Calculated properties

monoclinic Fe₃Pt₈Al (C2/m, monoclinic) was studied in r2SCAN meta-GGA, where its mass that the first step takes up as S equals 5.5 %.